Crystal	Symmetry	Theory	Remark	Result
SnGeSiO6	P312	r2SCAN+D3(BJ)-ATM	doubtful	hole mass (harmonic mean over directions) 2.985 m_e
ScGeNO2	Imma, #74	mBJ	-	hole mass (harmonic mean over directions) 0.899 m_e
LiAg4I5	R-3m, #166	r2SCAN	doubtful	hole mass (harmonic mean over directions) 0.821 m_e
Al5In2P7	I-4m2, #119	PBEsol	-	hole mass (harmonic mean over directions) 0.319 m_e; shear modulus (Hill average) 41.01 GPa; Young's modulus (Hill average) 105.3 GPa; elastic constant C11 145.0 GPa; elastic constant C12 36.83 GPa
YAsS2	Cm	r2SCAN	-	hole mass (harmonic mean over directions) 1.080 m_e; shear modulus (Hill average) 15.09 GPa; Young's modulus (Hill average) 38.27 GPa; Poisson's ratio (Hill average) 0.268; longitudinal speed of sound in a polycrystal 3.723 km/s
Sn2HfGeO8	Imm2, #44	BEEF-vdW	-	hole mass (harmonic mean over directions) 1.696 m_e
ordered Sr0.5Ca0.5Bi2O4	Cm, #8	r2SCAN+D3(BJ)	doubtful	hole mass (harmonic mean over directions) 1.814 m_e
ordered Al0.5Ga0.5TaO4	Cm, #8	r2SCAN	doubtful	hole mass (harmonic mean over directions) 2.868 m_e
PbBaTe2	R-3m, #166	MS1	doubtful	hole mass (harmonic mean over directions) 0.416 m_e
PbB2S2OF2	Cm, #8	rVV10	doubtful	hole mass (harmonic mean over directions) 1.130 m_e
TiAuAgCs2S4	C222, #21	PBEsol	-	hole mass (harmonic mean over directions) 0.752 m_e; shear modulus (Hill average) 17.26 GPa; Young's modulus (Hill average) 43.57 GPa; highest zone-centre vibration of the computed cell 403.8 cm⁻¹; energy of mixing from Cs2Ag2TiS4 and Cs2Au2TiS4 in the C222 structure 0.736 meV/atom; Poisson's ratio (Hill average) 0.262
PtLaSbO6	P312, #149	r2SCAN	doubtful	hole mass (harmonic mean over directions) 2.212 m_e
RbH2I	Pmmn, #59	r2SCAN+D3(BJ)	-	hole mass (harmonic mean over directions) 1.523 m_e
ordered AlP0.25As0.25Sb0.5	I-42m, #121	LDA	-	hole mass (harmonic mean over directions) 0.224 m_e; highest zone-centre vibration of the computed cell 384.9 cm⁻¹
AlAgMgTe3	Cm, #8	r2SCAN	-	hole mass (harmonic mean over directions) 0.662 m_e
Zn5CdS4Se2	P3m1, #156	r2SCAN	-	hole mass (harmonic mean over directions) 0.410 m_e
ScBrI2	Cm	BEEF-vdW	doubtful	hole mass (harmonic mean over directions) 2.216 m_e
Y2Si3N6	C2/m, #12	r2SCAN	doubtful	hole mass (harmonic mean over directions) 1.109 m_e
Zr3S5Te	P31m	r2SCAN+rVV10	-	hole mass (harmonic mean over directions) 0.728 m_e; highest zone-centre vibration of the computed cell 318.2 cm⁻¹
AcK2SbTe4	P2/m, #10	BLYP	doubtful	hole mass (harmonic mean over directions) 0.632 m_e
In2BaO4	P21/m, #11	r2SCAN	-	hole mass (harmonic mean over directions) 1.477 m_e
aluminum niobate	Cmmm, #65	TM	-	hole mass (harmonic mean over directions) 1.644 m_e
SnMg2Cs2Te4	C2/m, #12	PBEsol	-	hole mass (harmonic mean over directions) 0.789 m_e; shear modulus (Hill average) 12.12 GPa; Young's modulus (Hill average) 30.46 GPa; Poisson's ratio (Hill average) 0.256; longitudinal speed of sound in a polycrystal 2.797 km/s
HfTeH2	R3m, #160	TM	-	hole mass (harmonic mean over directions) 0.255 m_e